First-principles data

DFT-r2SCAN predicts that a Zn atom (neighbours O at 1.97, 2.00 and 2.01 Å; H at 1.67 Å; nearest metal Zn at 3.29 Å; 1.67 Å from the defect) at an O vacancy holding two H (charge 0; as two H on metals; the missing O was bonded to 3 In and 1 Zn; nearest metals In at 2.1 Å, In at 2.1 Å, Zn at 2.3 Å, In at 2.5 Å and Zn at 2.9 Å) in amorphous multicomponent oxide with In, Ga and Zn cations in a mole ratio of 3:1:1 (remark: such values missed their lab check; a learned potential made the glass) has a ⁶⁷Zn quadrupole coupling constant (C_Q) of -9.6 MHz and a η (EFG) of 0.83.
HSE06 on r²SCAN geometries gives a Zn atom (bonded to 4 O; 2.37 Å from the defect) at interstitial H (charge +1; as a hydroxyl; nearest metals Zn at 2.2 Å, Zn at 2.4 Å, Zn at 2.4 Å, Zn at 2.7 Å and In at 2.7 Å) in In-Zn-O in the amorphous phase (In:Zn at. ratio 1:5) (remark: such values missed their lab check; a learned potential made the glass; includes a lasting rearrangement of the glass) a ⁶⁷Zn quadrupole coupling constant (C_Q) of 16.6 MHz.
DFT-r2SCAN predicts that a Zn atom (bonded to 4 O; 3.45 Å from the defect) at an O vacancy with one H 2.9 Å away (charge -1; as H on metal; the missing O was bonded to 1 In and 3 Zn; the metals nearest to the vacant site are Zn at 1.5 Å, Zn at 1.6 Å, Zn at 1.9 Å, In at 2.7 Å and In at 2.9 Å) in In-Zn-O in the amorphous phase (In:Zn at. ratio 1:2) (remark: such values missed their lab check; a learned potential made the glass; metals trap two of the electrons, and in HSE06 such forms are almost never as stable as charge +1) has a ⁶⁷Zn quadrupole coupling constant (C_Q) of -11.1 MHz and a η (EFG) of 0.44.
DFT-r2SCAN gives a Zn atom (with a share of the trapped electrons; neighbours O at 1.94, 2.00 and 2.09 Å; nearest metal Ga at 2.40 Å; 4.02 Å from the defect) at interstitial H (charge -1; as a hydroxyl; nearest metals Zn at 2.2 Å, Zn at 2.4 Å, Zn at 2.5 Å, Zn at 2.6 Å and Zn at 2.7 Å) in Ga-Zn-O in the amorphous phase (Ga:Zn at. ratio 1:2) (remark: such values missed their lab check; a learned potential made the glass; metals trap two of the electrons, and in HSE06 such forms are almost never as stable as charge +1; includes a lasting rearrangement of the glass) a ⁶⁷Zn quadrupole coupling constant (C_Q) of -19.0 MHz and a η (EFG) of 0.29.
LAK on r²SCAN geometries predicts that a Zn atom (bonded to 5 O; 3.72 Å from the defect) at an O vacancy with one H 3.4 Å away (charge -1; as H on metal; the missing O was bonded to 3 In and 1 Ga; the metals nearest to the vacant site are Ga at 1.5 Å, Zn at 1.9 Å, Ga at 2.2 Å, Zn at 3.2 Å and Ga at 3.3 Å) in a-InGaZnO<sub>4</sub> (remark: such values missed their lab check; a learned potential made the glass; metals trap two of the electrons, and in HSE06 such forms are almost never as stable as charge +1) has a ⁶⁷Zn quadrupole coupling constant (C_Q) of -4.3 MHz.
LAK on r²SCAN geometries predicts that a Zn atom (bonded to 4 O; 3.98 Å from the defect) at an O vacancy (charge +2; the missing O was bonded to 4 Zn; nearest metals Zn at 1.8 Å, Zn at 2.1 Å, Zn at 2.4 Å, Zn at 2.5 Å and Ga at 3.0 Å) in Ga-Zn-O in the amorphous phase (Ga:Zn at. ratio 1:1) (remark: such values missed their lab check; a learned potential made the glass) has a ⁶⁷Zn quadrupole coupling constant (C_Q) of 21.0 MHz.
DFT-r2SCAN gives a Zn atom (neighbours O at 1.97, 1.98 and 2.12 Å; H at 1.63 Å; nearest metal Zn at 2.93 Å; 1.63 Å from the defect) at interstitial H (charge -1; as H on metal; nearest metals Zn at 1.6 Å, Zn at 1.7 Å, Zn at 2.8 Å, Zn at 3.1 Å and Zn at 3.2 Å) in amorphous In-Zn oxide (In:Zn = 1:3) (remark: such values missed their lab check; a learned potential made the glass; usually not the lowest form at this charge; includes a lasting rearrangement of the glass) a ⁶⁷Zn quadrupole coupling constant (C_Q) of 12.1 MHz and a η (EFG) of 0.30.
LAK on r²SCAN geometries predicts that a Zn atom (bonded to 4 O; 2.58 Å from the defect) at an O vacancy (charge +2; the missing O was bonded to 2 In and 2 Zn; nearest metals Zn at 1.8 Å, In at 2.6 Å, Zn at 2.6 Å, In at 2.7 Å and In at 3.4 Å) in amorphous In-Ga-Zn oxide (In:Ga:Zn = 2:1:3) (remark: such values missed their lab check; a learned potential made the glass; includes a lasting rearrangement of the glass) has a ⁶⁷Zn quadrupole coupling constant (C_Q) of 18.9 MHz.
DFT-r2SCAN gives a Zn atom (bonded to 4 O; to 5 O without the defect; 2.60 Å from the defect) at an O vacancy holding two H (charge +2; as one H on metal and a hydroxyl; the missing O was bonded to 1 Ga and 3 Zn; nearest metals Ga at 1.6 Å, Zn at 2.1 Å, Zn at 2.1 Å, Zn at 2.6 Å and In at 3.4 Å) in amorphous multicomponent oxide with In, Ga and Zn cations in a mole ratio of 1:3:6 (remark: such values missed their lab check; a learned potential made the glass) a ⁶⁷Zn quadrupole coupling constant (C_Q) of 14.8 MHz and a η (EFG) of 0.35.
DFT-r2SCAN gives a Zn atom (bonded to 4 O; 3.72 Å from the defect) at an O vacancy (charge +2; the missing O was bonded to 3 Ga; nearest metals Ga at 2.7 Å, Ga at 2.7 Å, Ga at 3.3 Å, Zn at 3.3 Å and Ga at 3.3 Å) in Ga-Zn-O in the amorphous phase (Ga:Zn at. ratio 2:1) (remark: such values missed their lab check; a learned potential made the glass) a ⁶⁷Zn quadrupole coupling constant (C_Q) of 25.5 MHz and a η (EFG) of 0.27.
LAK on r²SCAN geometries gives a Zn atom (with a share of the trapped electrons; neighbours O at 2.01, 2.05 and 2.08 Å; nearest metal Zn at 2.44 Å; 4.5 Å from the defect) at interstitial H (charge -1; as a hydroxyl; nearest metals Zn at 2.3 Å, Zn at 2.5 Å, Zn at 2.5 Å, Zn at 2.6 Å and Zn at 2.9 Å) in amorphous multicomponent oxide with In, Ga and Zn cations in a mole ratio of 1:1:4 (remark: such values missed their lab check; a learned potential made the glass; metals trap two of the electrons, and in HSE06 such forms are almost never as stable as charge +1; includes a lasting rearrangement of the glass) a ⁶⁷Zn quadrupole coupling constant (C_Q) of 15.5 MHz and a η (EFG) of 0.60.
DFT-r2SCAN gives a Zn atom (bonded to 4 O at 1.95 to 2.05 Å) in amorphous multicomponent oxide with In, Ga and Zn cations in a mole ratio of 1:1:2 (pristine, quenched model 7) (remark: such values missed their lab check; a learned potential made the glass) a ⁶⁷Zn quadrupole coupling constant (C_Q) of 21.1 MHz and a η (EFG) of 0.73.
HSE06 on r²SCAN geometries predicts that a Zn atom (bonded to 4 O at 1.90 to 2.06 Å) (the 2nd highest in coupling of 3 such) in In-Zn-O in the amorphous phase (In:Zn at. ratio 1:1) (pristine, quenched model 6) (remark: such values missed their lab check; a learned potential made the glass) has a ⁶⁷Zn quadrupole coupling constant (C_Q) of 26.6 MHz.
HSE06 on r²SCAN geometries predicts that a Zn atom (bonded to 4 O; 2.19 Å from the defect) at an O vacancy holding two H (charge +2; as one H on metal and a hydroxyl; the missing O was bonded to 2 In and 2 Zn; nearest metals Zn at 2.2 Å, In at 2.2 Å, Zn at 2.3 Å, In at 2.6 Å and In at 2.9 Å) in amorphous In-Zn oxide (In:Zn = 2:1) (remark: such values missed their lab check; a learned potential made the glass; includes a lasting rearrangement of the glass) has a ⁶⁷Zn quadrupole coupling constant (C_Q) of 22.6 MHz.
DFT-r2SCAN gives a Zn atom (neighbours O at 1.90, 1.92 and 2.00 Å; H at 1.69 Å; nearest metal Zn at 2.77 Å; 1.69 Å from the defect) at interstitial H (charge -1; as H on metal; nearest metals Zn at 1.7 Å, Ga at 1.8 Å, Zn at 2.2 Å, Zn at 3.0 Å and Zn at 3.1 Å) in Ga-Zn-O in the amorphous phase (Ga:Zn at. ratio 1:5) (remark: such values missed their lab check; a learned potential made the glass; usually not the lowest form at this charge) a ⁶⁷Zn quadrupole coupling constant (C_Q) of 18.3 MHz and a η (EFG) of 0.62.
HSE06 on r²SCAN geometries gives a Zn atom (bonded to 5 O at 1.92 to 2.37 Å) in amorphous multicomponent oxide with In, Ga and Zn cations in a mole ratio of 3:2:1 (pristine, quenched model 8) (remark: such values missed their lab check; a learned potential made the glass) a ⁶⁷Zn quadrupole coupling constant (C_Q) of 14.4 MHz.
HSE06 on r²SCAN geometries predicts that a Zn atom (bonded to 4 O; 3.31 Å from the defect) at interstitial H (charge -1; as H on metal; nearest metals Ga at 1.6 Å, Zn at 2.7 Å, Ga at 3.1 Å, Ga at 3.2 Å and Zn at 3.3 Å) in amorphous multicomponent oxide with In, Ga and Zn cations in a mole ratio of 1:4:1 (remark: such values missed their lab check; a learned potential made the glass; usually not the lowest form at this charge) has a ⁶⁷Zn quadrupole coupling constant (C_Q) of 13.2 MHz.